DFT results

Q: What does HSE06 hybrid DFT give for Sn5GeSi6N16 in P1 (remark: doubtful)?
A: The hole mass (harmonic mean over directions) is 1.397 m_e.

Task: estimate the r2SCAN meta-GGA result for CdZn$_2$HgSTe$_3$ in #38.
Answer: hole mass (harmonic mean over directions) 0.172 m_e and energy of mixing from CdHg3STe3 and CdZn3STe3 in the Amm2 structure 12.22 meV/atom

Task: estimate the DFT (PBEsol) result for NaGaSi in #194 (remark: doubtful: the gap is so narrow that the bands may be inverted).
Answer: hole mass (harmonic mean over directions) 0.181 m_e

Task: estimate the HISS result for BaAgCrTe$_3$ in #11.
Answer: hole mass (harmonic mean over directions) 0.303 m_e and largest spin moment on one atom 3.499 μB

Task: estimate the r2SCAN+rVV10 result for CsTiTe2 in C2/c (remark: doubtful).
Answer: hole mass (harmonic mean over directions) 3.931 m_e

Q: What does DFT (PBEsol) give for FrICl2 in R-3m?
A: The hole mass (harmonic mean over directions) is 1.391 m_e, the shear modulus (Hill average) is 6.43 GPa, the Young's modulus (Hill average) is 16.34 GPa, the elastic constant C11 is 20.73 GPa and the elastic constant C12 is 8.46 GPa.

Q: What does vdW-DF2 give for As$_5$P$_3$ in #1?
A: The hole mass (harmonic mean over directions) is 0.376 m_e, the shear modulus (Hill average) is 11.15 GPa, the Young's modulus (Hill average) is 28.92 GPa, the highest zone-centre vibration of the computed cell is 326.6 cm⁻¹, the energy of mixing from P and As in the Cmce structure is 36.79 meV/atom and the Poisson's ratio (Hill average) is 0.297.

Task: estimate the DFT (PBEsol) result for CdTaNbO$_6$ in #8.
Answer: hole mass (harmonic mean over directions) 1.149 m_e, shear modulus (Hill average) 47.94 GPa, Young's modulus (Hill average) 126.2 GPa, highest zone-centre vibration of the computed cell 833.6 cm⁻¹, energy of mixing from CdTa2O6 and CdNb2O6 in the C2/m structure -0.302 meV/atom and Poisson's ratio (Hill average) 0.316